Computed values

According to GGA-PBEsol, In2SnS (I-42d) (+1.5% biaxial strain in the (001) plane) has a mean atomic volume of 31 Å^3/atom.
At the optB86b-vdW level, orthorhombic MgLa3S (Pmmm, #47) shows a D(E) averaged from about 0.2 eV below to about 0.2 eV above E_F of 0.988 states/eV per atom.
According to r2SCAN meta-GGA, cubic PdPt3Si8 (Pm-3m, #221) (remark: doubtful) has an optical constant n at 589 nm of 3.431 and an optical constant n at 193 nm of 2.243.
At the GGA-PBEsol level, trigonal Ca3FeNb2O9 (P-3m1, #164) (12 GPa) (remark: doubtful: the cells may be in different spin or electronic states, so their differences needn't come from the stated change) shows a mean atomic volume of 11 Å^3/atom.
At the HSE06 hybrid DFT level, orthorhombic Ba2ZnGa (Imm2, #44) shows an average v_F of 4.419 10⁵ m/s.
At the DFT-LDA level, Co2Au3In2Bi (Pmm2) (at 12 GPa) shows a D(E) averaged from about 0.2 eV below to about 0.2 eV above E_F of 0.741 states/eV per atom, a spin polarization P close to the Fermi level of -37.25 % and a highest spin moment of any atom of 0.674 Bohr magnetons.
At the r2SCAN+D3(BJ) level, trigonal Zr2TiSn2Se10 (P3m1, #156) ([1-100] axis strained uniaxially by -1.6%) shows a computed lowest direct band-gap energy E_dir of 0.381 eV.
According to DFT-LDA, rhombohedral potassium hexaiodotellurate(IV) (R-3, #148) has a formation enthalpy of -1.1 eV/atom.
At the vdW-DF-C09 level, 3R-tantalum disulphide ([1-100] axis strained uniaxially by +0.5%) shows a computed bandgap of 0.0 eV.
At the MGGAC level, rhombohedral CsLiTlBi (R3m, #160) shows a computed lowest direct band-gap energy E_dir of 1.070 eV.
At the HSE06 hybrid DFT level, cubic CoPt7 (Fm-3m, #225) (remark: doubtful) shows a formation enthalpy of -0.3 eV/atom.
At the HSE06 hybrid DFT level, tetragonal Pt2NiSn (P4/mmm, #123) shows a computed bandgap of 0.0 eV.
According to HSE06 hybrid DFT, tetragonal Sr2Ir2GeSi (P4mm, #99) (remark: doubtful: it includes the strain energy of another functional's geometry) has a formation enthalpy of -0.8 eV/atom.
According to WC, trigonal BAl2N2As (P3m1, #156) has a directionally averaged hole effective mass (harmonic mean) of 0.328 m0.
At the r2SCAN meta-GGA level, triclinic Ti3Au3Zn3Al2Ga (P-1, #2) shows a mean atomic volume of 16 Å^3/atom.
According to DFT-LDA, monoclinic Sb4Se2S3 (C2/c, #15) has a mean atomic volume of 27 Å^3/atom.
According to GGA-PBEsol, V2Fe (P-3m1) has a mean atomic volume of 12 Å^3/atom.
According to r2SCAN meta-GGA, cubic BaSrAgAs (F-43m, #216) has a mean atomic volume of 30 Å^3/atom.
At the HSE06 hybrid DFT level, alpha-magnesium pyrovanadate ([010] axis strained uniaxially by -3%) shows a computed bandgap of 4.9 eV.
At the GGA-PBEsol level, rhombohedral PuPt5 (R3m, #160) shows a formation enthalpy of -0.5 eV/atom. Experiment gives PuPt5 (phase not stated) a formation enthalpy of -265 kJ/mol (298 K, Knudsen effusion mass spectrometry).
According to GGA-PBEsol, orthorhombic ZrNbCu2Sn4 (Cmm2, #35) (P4mm-ordered) has a mean atomic volume of 19 Å^3/atom.
At the MS2 level, trigonal Fe2Pt7 (P-31m, #162) shows a magnetic moment of 1.0 Bohr magnetons per atom.
According to HSE06 hybrid DFT, rhombohedral BaCu2Al (R-3m, #166) has a mean atomic volume of 24 Å^3/atom.
According to GW (G0W0@r2SCAN), monoclinic Zr4Pt4SnGeSi2 (Pm, #6) ([001] axis strained uniaxially by +2.4%) has a computed lowest direct band-gap energy E_dir of 1.490 eV.